First-principles data

compound	symmetry	theory	result
Al8As7Sb	Pm	r²SCAN	orientationally averaged effective hole mass (harmonic average) 0.329 m₀
Pb4SSeTe2	C2/m	SCAN	calculated band gap 0.61 eV
AgMgAuSn	F-43m	LDA (VWN)	mean density of states in a window of roughly ±0.2 eV centred on E_F 0.312 states/eV per atom; Fermi velocity averaged over the Fermi surface 8.938 10⁵ m/s
Na6PBi	P-6m2	GGA-PBEsol	bulk modulus B_0 22 GPa